DFT results

compound & space group & method & result & measured \\
\hline
Co5Ti & Amm2 & LDA & net magnetization 0.77 μB/atom & - \\
rhombohedral SrSnO$_{3}$ & R$\bar{3}$ & PBEsol & total (electronic + ionic) dielectric constant 11.2 & SrSnO3 (perovskite, Pnma): static permittivity = 18 (ceramic, 293 K, at 1 MHz) \\